First-principles data

Within DFT-PBE, CrSi (space group P213) is found to have a ΔE_f of -0.28 eV per atom. Experimentally, it has a formation enthalpy of -15 kcal/mol, or -0.325 eV/atom (298 K).